First-principles data

| compound | symmetry | method | heat of formation [eV per atom] |
|---|---|---|---|
| IrCuZn4Si2 | P-6m2, #187 | vdW-DF-cx | -0.15 |